DFT results

[SOGGA] Co₃PdNi₄ (space group R3m), Cu(Ni) defect (site 2 of 4), 6.25% Cu doping: density of states within about 0.4 eV of the Fermi level = 1.243 states/eV per atom, spin polarisation near the Fermi level = -62.69 %, net spin moment of the cell = 30.39 μB, largest spin moment on one atom = 1.795 μB
[PBEsol] Ag9Al2Sn (space group P4/mmm), neutral Sn-on-Al antisite, 24-atom cell: density of states within about 0.4 eV of the Fermi level = 0.280 states/eV per atom
[PBEsol] BaPdZnAl (space group R3m), Zn(Al)⁰ defect, supercell of 32 atoms: density of states within about 0.4 eV of the Fermi level = 0.702 states/eV per atom
[HISS] TiNbMo₆ (space group P4/mmm), V(Ti)⁰ defect, supercell of 32 atoms: density of states within about 0.4 eV of the Fermi level = 0.544 states/eV per atom
[r²SCAN] CrFe₂Pt₉ (space group P4/mmm), V(Fe)⁰ defect, supercell of 48 atoms (remark: not the ground state): density of states within about 0.4 eV of the Fermi level = 0.828 states/eV per atom, spin polarisation near the Fermi level = 16.54 %, net spin moment of the cell = 46.47 μB, largest spin moment on one atom = 3.618 μB
[r2SCAN+SOC] La4Br5Cl (space group C2/m): density of states within about 0.4 eV of the Fermi level = 0.502 states/eV per atom
[HSE06] La₂CuZn₄Al₃ (space group P4̄m2), Cd(Al) defect (4-fold site), 6.67% Cd doping: density of states within about 0.4 eV of the Fermi level = 0.360 states/eV per atom
[WC] ThSi2-type YSi2 (space group I41/amd): density of states within about 0.4 eV of the Fermi level = 0.411 states/eV per atom
[r²SCAN] tetragonal Cu₃AsS₄, Pb(Cu) defect (site 1 of 2), substitution level 1/15: density of states within about 0.4 eV of the Fermi level = 0.212 states/eV per atom
[SG4] Sr₅Ga₅Bi (space group P6̄m2), V(Sr)⁰ defect (14-fold site), supercell of 33 atoms: density of states within about 0.4 eV of the Fermi level = 0.338 states/eV per atom
[r²SCAN] CoNi₇ (space group Fm3̄m), Pd(Ni) defect (next to 12 Ni), substitution level 1/28: density of states within about 0.4 eV of the Fermi level = 1.012 states/eV per atom, spin polarisation near the Fermi level = -72.14 %, net spin moment of the cell = 27.75 μB, largest spin moment on one atom = 1.966 μB
[PBEsol] MgNb₃O₈ (space group Cm), Cl(O) defect (site 2 of 8), 4.17% Cl doping (remark: doubtful: the cells may differ in a second way, such as a distortion that only some of them made, so their differences needn't come from the stated change): density of states within about 0.4 eV of the Fermi level = 0.198 states/eV per atom
[r²SCAN] Fe5GaGe2 (space group I4/mmm): density of states within about 0.4 eV of the Fermi level = 0.775 states/eV per atom, spin polarisation near the Fermi level = -50.24 %, largest spin moment on one atom = 2.666 μB
[r2SCAN+SOC] Sc₂RhZn (space group Fm3̄m): density of states within about 0.4 eV of the Fermi level = 0.576 states/eV per atom
[PBEsol+SOC] PuGe₃ (space group Pm3̄m), Si(Ge) defect, 4.17% Si doping (remark: not the ground state): density of states within about 0.4 eV of the Fermi level = 1.232 states/eV per atom, net spin moment of the cell = 31.84 μB, largest spin moment on one atom = 4.051 μB, largest orbital moment on one atom, in size = 1.929 μB
[PBEsol] LaSc₂Ni (space group P4/mmm): density of states within about 0.4 eV of the Fermi level = 1.146 states/eV per atom